Calculated properties

r2SCAN on r2SCAN+rVV10 geometries predicts that a substrate-free film of 3 cation layers cut parallel to (110) from crystalline TiO2 of the α-PbO2 structure type (Pbcn) (clean slab, indexed to a 4.5 × 5.5 × 4.9 Å bulk cell) (remark: not checked against measurements; these methods wrongly put other TiO2 phases below rutile) has an E − E_bulk(rutile, P42/mnm) of 388.9 meV per cation and a total energy of the uncleaved crystal relative to that of bulk rutile (space group P42/mnm) of -19.5 meV per cation.